DFT results

1. BiGeTe3 (space group P-31m), T = 300 K: r²SCAN+rVV10 phononic part of the thermal conductivity for heat flow along the crystallographic a axis 2.5 W/(m K), κ_L along b 2.5 W/(m K), lattice thermal conductivity κ_l in the c direction 0.87 W/(m K)
2. CuMg2AlSe4 (space group I-42m), T = 600 K: r2SCAN phononic part of the thermal conductivity for heat flow along the crystallographic a axis 2.4 W/(m K), κ_L along b 2.4 W/(m K), lattice thermal conductivity κ_l in the c direction 2.5 W/(m K)